Calculated properties

When the reaction O-H* + Hf(NMe2)4 → O-Hf(NMe2)3* + HNMe2 (Hf(NMe2)4 = tetrakis(dimethylamido)hafnium) at a full inhibitor layer of benzenethiol (bound by PhSH + OH* → C6H5S* + H2O; 4.2 per nm²), less one molecule per cell, on OH-terminated amorphous HfO2 (6.7 OH nm⁻²) (supercell area 1.19 nm², p_gas = 10 Pa) is calculated with transition-state theory on rev-vdW-DF2//r2SCAN+rVV10 (remark: not checked against measurements; a surface atom is drawn up, over an unknown barrier; from a constrained structure, not a true saddle; one patch of a glass that a learned potential made; the separated products may be too high; with estimated vibrations), the log10(r_net / s⁻¹) per site at 150 °C, competing reactions neglected is -15.9, the log10(r_net / s⁻¹) per site at 250 °C, competing reactions neglected is -13.9 and the log10(r_net / s⁻¹) per site at 350 °C, competing reactions neglected is -12.5.
When the reaction Hf(NMe2)4 → C8H23HfN4* + H* (by C-H scission; Hf(NMe2)4 = tetrakis(dimethylamido)hafnium) at a full inhibitor layer of 2,2,6,6-tetramethyl-3,5-heptanedione (enol) (bound by Hthd → C11H19O2* + ½ H2; 1.3 per nm²) on clean Cu(111) surface (supercell area 1.48 nm², p_gas = 10 Pa) is calculated with transition-state theory on optB88-vdW//r2SCAN+rVV10 (remark: not checked against measurements; assumes that the H is carried off; the inhibitors move aside, over an unknown barrier; with estimated vibrations), the log10(r_net / s⁻¹) per site at 150 °C, competing reactions neglected is -4.2, the log10(r_net / s⁻¹) per site at 250 °C, competing reactions neglected is -4.4 and the log10(r_net / s⁻¹) per site at 350 °C, competing reactions neglected is -4.5.
We ran transition-state theory on HSE06-D3(BJ)//r2SCAN+rVV10 on the reaction N-H* + Si3H8 → N-SiH2(SiH3)* + SiH4 on amorphous Si2N2O functionalized with NH2 at 1.7/nm², OH at 3.4/nm² and NH at 3.4/nm² (supercell area 1.18 nm², p_gas = 10 Pa) (remark: r2SCAN+rVV10 missed its lab check on sticking probabilities; its edge-sharing tetrahedra may be unusually reactive; one patch of a glass that a learned potential made; the slab has a lower form; with estimated vibrations) and found that its log10(r_net / s⁻¹) per site at 150 °C, competing reactions neglected is -13.1, its log10(r_net / s⁻¹) per site at 250 °C, competing reactions neglected is -10.8, its log10(r_net / s⁻¹) per site at 350 °C, competing reactions neglected is -9.2 and its log10(r_net / s⁻¹) per site at 450 °C, competing reactions neglected is -8.1.
We ran transition-state theory on rev-vdW-DF2//r2SCAN+rVV10 on the reaction [C2H3O2]* + Mo(NtBu)2(NMe2)2 → NMe2* + [C2H3O2]Mo(NtBu)2(NMe2)* (Mo(NtBu)2(NMe2)2 = bis(tert-butylimido)bis(dimethylamido)molybdenum) at a full inhibitor layer of acetic acid (bound by AcOH → C2H3O2* + ½ H2; 7.4 per nm²) on clean W(110) surface (supercell area 1.48 nm², p_gas = 10 Pa) (remark: not checked against measurements; from a constrained structure, not a true saddle; the final products' energy is unknown; with estimated vibrations) and found that its log10(r_net / s⁻¹) per site at 150 °C, competing reactions neglected is -87.3, its log10(r_net / s⁻¹) per site at 250 °C, competing reactions neglected is -71.9 and its log10(r_net / s⁻¹) per site at 350 °C, competing reactions neglected is -61.4.
We ran transition-state theory on HSE06-D3(BJ)//r2SCAN+rVV10 on the reaction O-H* + Ru(tmm)(CO)3 → O-Ru(CO)3(tmm·H)* (Ru(tmm)(CO)3 = tricarbonyl(trimethylenemethane)ruthenium) at a full inhibitor layer of butanethiol (bound by BuSH + OH* → C4H9S* + H2O; 5.6 per nm²), less one molecule per cell, on Cu2O(100) with 5.6×10¹⁴ cm⁻² bridging OH (copper native oxide model) (supercell area 1.43 nm², p_gas = 10 Pa) (remark: not checked against measurements; from a constrained structure, not a true saddle; the final products' energy is unknown; with estimated vibrations) and found that its log10(r_net / s⁻¹) per site at 150 °C, competing reactions neglected is -52.7, its log10(r_net / s⁻¹) per site at 250 °C, competing reactions neglected is -42.8 and its log10(r_net / s⁻¹) per site at 350 °C, competing reactions neglected is -36.0.
When the reaction MoOF4 → MoOF3* + F* at a full inhibitor layer of (dimethylamino)trimethylsilane (bound by SiMe3(NMe2) → SiC5H14N* + ½ H2; 2.0 per nm²) on bare Mo(110) (1.54 nm² cell, gas at 10 Pa) is calculated with transition-state theory on optB88-vdW//r2SCAN+rVV10 (remark: not checked against measurements; the inhibitors move aside, over an unknown barrier; the product can fall back, so it assumes a further step that takes 1 s; with estimated vibrations), the log10(r_net / s⁻¹) per site at 250 °C, competing reactions neglected is 0.1, the log10(r_net / s⁻¹) per site at 400 °C, competing reactions neglected is 0.1 and the log10(r_net / s⁻¹) per site at 550 °C, competing reactions neglected is 0.1.
When the reaction Ta(NMe2)5 → C10H29N5Ta* + H* (by C-H scission; Ta(NMe2)5 = pentakis(dimethylamido)tantalum) on bare Ru(0001) (1.01 nm² cell, gas at 10 Pa) is calculated with transition-state theory on r2SCAN+rVV10 (remark: this method missed its lab check on sticking probabilities; with estimated vibrations), the log10(r_net / s⁻¹) per site at 150 °C, competing reactions neglected is 4.1, the log10(r_net / s⁻¹) per site at 250 °C, competing reactions neglected is 4.1, the log10(r_net / s⁻¹) per site at 350 °C, competing reactions neglected is 4.0 and the log10(r_net / s⁻¹) per site at 450 °C, competing reactions neglected is 4.0.
When the reaction O-[C5H13O2Si]* + MoCl5 → O-MoCl4* + [C5H13O2Si]Cl* at a full inhibitor layer of trimethoxy(propyl)silane (bound by Si(nPr)(OMe)3 + H* → SiC5H13O2* + CH4O; 2.0 per nm²), less one molecule per cell, on amorphous TiO2 with 4.1 OH per nm² (1.46 nm² cell, gas at 10 Pa) is calculated with transition-state theory on optB88-vdW//r2SCAN+rVV10 (remark: not checked against measurements; from a constrained structure, not a true saddle; one patch of a glass that a learned potential made; the product can fall back, so it assumes a further step that takes 1 s; the true top may be higher; with estimated vibrations), the log10(r_net / s⁻¹) per site at 250 °C, competing reactions neglected is -2.3, the log10(r_net / s⁻¹) per site at 400 °C, competing reactions neglected is -4.0 and the log10(r_net / s⁻¹) per site at 550 °C, competing reactions neglected is -5.8.
When the reaction O-H* + RuCp2 → O-Ru(C5H5)* + CpH (RuCp2 = bis(cyclopentadienyl)ruthenium) at a full inhibitor layer of acetic acid (bound by AcOH + OH* → C2H3O2* + H2O; 3.4 per nm²) on amorphous SiO2 with 4.1 OH per nm² (1.45 nm² cell, gas at 10 Pa) is calculated with transition-state theory on HSE06-D3(BJ)//r2SCAN+rVV10 (remark: not checked against measurements; an unconfirmed saddle; one patch of a glass that a learned potential made; the separated products may be too high; the slab has a lower form; with estimated vibrations), the log10(r_net / s⁻¹) per site at 150 °C, competing reactions neglected is -35.4, the log10(r_net / s⁻¹) per site at 250 °C, competing reactions neglected is -28.8 and the log10(r_net / s⁻¹) per site at 350 °C, competing reactions neglected is -24.3.
When the reaction [C2H3O2]* + Mo(cht)(CO)3 → [C2H3O2]Mo(cht)(CO)2* + CO (Mo(cht)(CO)3 = tricarbonyl(cycloheptatriene)molybdenum) at a full inhibitor layer of acetic acid (bound by AcOH + OH* → C2H3O2* + H2O; 5.4 per nm²) on OH-terminated amorphous Al2O3 (7.2 OH nm⁻²) (supercell area 1.11 nm², p_gas = 10 Pa) is calculated with transition-state theory on HSE06-D3(BJ)//r2SCAN+rVV10 (remark: not checked against measurements; an unconfirmed saddle; one patch of a glass that a learned potential made; the reference layer relaxed to a lower form; the slab has a lower form; with estimated vibrations), the log10(r_net / s⁻¹) per site at 150 °C, competing reactions neglected is -13.8, the log10(r_net / s⁻¹) per site at 250 °C, competing reactions neglected is -11.3 and the log10(r_net / s⁻¹) per site at 350 °C, competing reactions neglected is -9.5.
When the reaction N-H* + HfCp(NMe2)3 → N-Hf(C5H5)(NMe2)2* + HNMe2 (HfCp(NMe2)3 = (cyclopentadienyl)tris(dimethylamido)hafnium) at a full inhibitor layer of CF3COOH (bound by CF3COOH + NH2* → C2O2F3* + NH3; 3.4 per nm²) on non-crystalline Si3N4 with 4.3 surface NH2 and 4.3 surface NH per square nanometer (supercell area 1.16 nm², p_gas = 10 Pa) is calculated with transition-state theory on ωB97M-V//r2SCAN+rVV10 (remark: not checked against measurements; from a constrained structure, not a true saddle; its edge-sharing tetrahedra may be unusually reactive; one patch of a glass that a learned potential made; the slab has a lower form; with estimated vibrations), the log10(r_net / s⁻¹) per site at 150 °C, competing reactions neglected is -22.3, the log10(r_net / s⁻¹) per site at 250 °C, competing reactions neglected is -18.8 and the log10(r_net / s⁻¹) per site at 350 °C, competing reactions neglected is -16.5.
When the reaction O-H* + Ru(tmm)(CO)3 → O-Ru(CO)3(tmm·H)* (Ru(tmm)(CO)3 = tricarbonyl(trimethylenemethane)ruthenium) at a full inhibitor layer of bis(dimethylamino)dimethylsilane (bound by SiMe2(NMe2)2 + H* → SiC4H12N* + C2H7N; 3.1 per nm²) on OH-terminated amorphous Ta2O5 (4.7 OH nm⁻²) (supercell area 1.27 nm², p_gas = 10 Pa) is calculated with transition-state theory on HSE06-D3(BJ)//r2SCAN+rVV10 (remark: not checked against measurements; an upper limit; from a constrained structure, not a true saddle; one patch of a glass that a learned potential made; the final products' energy is unknown; the slab has a lower form; the true top may be higher; with estimated vibrations), the log10(r_net / s⁻¹) per site at 150 °C, competing reactions neglected is -27.9, the log10(r_net / s⁻¹) per site at 250 °C, competing reactions neglected is -22.7 and the log10(r_net / s⁻¹) per site at 350 °C, competing reactions neglected is -19.2.
We ran transition-state theory on optB88-vdW//r2SCAN+rVV10 on the reaction [C6H13S]* + MoO2Cl2 → Cl* + [C6H13S]MoO2Cl at a full inhibitor layer of hexanethiol (bound by HexSH → C6H13S* + ½ H2; 5.6 per nm²) on clean TiN (100) facet (supercell area 1.78 nm², p_gas = 10 Pa) (remark: not checked against measurements; from a constrained structure, not a true saddle; its electronic state is in doubt; other bonds change too; the top may be a constrained point on the way into the layer; with estimated vibrations) and found that its log10(r_net / s⁻¹) per site at 250 °C, competing reactions neglected is -17.6, its log10(r_net / s⁻¹) per site at 400 °C, competing reactions neglected is -14.1 and its log10(r_net / s⁻¹) per site at 550 °C, competing reactions neglected is -11.9.
When the reaction O-H* + HfCp2Cl2 → O-Hf(C5H5)2Cl* + HCl (HfCp2Cl2 = dichlorobis(cyclopentadienyl)hafnium) on a-WO3 with 4.1 OH/nm² (W native oxide model) (supercell area 1.46 nm², p_gas = 10 Pa) is calculated with transition-state theory on HSE06-D3(BJ)//r2SCAN+rVV10 (remark: r2SCAN+rVV10 missed its lab check on sticking probabilities; a lower path may exist; a structure isn't fully relaxed; one patch of a glass that a learned potential made), the log10(r_net / s⁻¹) per site at 150 °C, competing reactions neglected is 4.0, the log10(r_net / s⁻¹) per site at 250 °C, competing reactions neglected is 3.3, the log10(r_net / s⁻¹) per site at 350 °C, competing reactions neglected is 2.5 and the log10(r_net / s⁻¹) per site at 450 °C, competing reactions neglected is 1.9.